Crystal & Space group & Case & Functional & Result \\
\hline
Pt$_3$Nb & I4/mmm & - & PBEsol & density of states within about 0.4 eV of the Fermi level 0.558 states/eV per atom; shear modulus (Hill average) 122.6 GPa; Young's modulus (Hill average) 321.4 GPa; elastic constant C11 394.4 GPa; elastic constant C12 229.1 GPa; elastic constant C13 226.8 GPa \\
Al$_5$Co$_4$Ti & P4/mmm & Pd$_\text{Co}$ (site 2 of 2), 1 out of 16 & r²SCAN & density of states within about 0.4 eV of the Fermi level 0.514 states/eV per atom \\
Zn$_2$Al$_2$Au$_2$Sc$_3$ & Cm & - & r2SCAN-L & density of states within about 0.4 eV of the Fermi level 0.601 states/eV per atom \\
HfTiAg2 & P4mm & Mo substituting for Hf, 1 in 8 & SOGGA & density of states within about 0.4 eV of the Fermi level 0.603 states/eV per atom \\